Computed values

SCAN0 gives As substituting for N in pyrite-type GeN2 (x_As = 6.25%) a calculated widest gap near the Fermi level of 3.493 eV and a calculated gap between filled and empty levels of 3.493 eV. PBEsol+SOC predicts that the (001) surface of Co4InS8 (space group F-43m) (4.8 Å film) has a surface energy of 0.37 J/m².